Calculated properties

Zn4STe3 [R3m] | r²SCAN | lowest optical phonon frequency at Γ (imaginary shown as negative) 36.42 cm-1 | orientation-averaged phonon thermal conductivity at 300 K 6.547 W/(m K) | κph(300 K) perpendicular to the c axis 6.434 W/(m K) | c-axis κ_lat at 300 K 6.773 W/(m K) | isotropic average of the lattice thermal conductivity tensor at 300 K in the absence of isotopic disorder 6.705 W/(m K)
Sc3Se2S [Immm, No. 71], -1% uniaxial strain along [001] | SevenNet-0 (machine-learned potential) | lowest optical phonon frequency at Γ (imaginary shown as negative) 76.94 cm-1
CdZnLi2Rb2Se4 [C222, No. 21] | AM05 (remark: doubtful: it includes the strain energy of another functional's geometry) | enthalpy of formation -1.0 eV atom⁻¹
NiPt2Ir [Pmmm, No. 47] | PET-OMat-S (machine-learned potential) | enthalpy of formation 0.0 eV atom⁻¹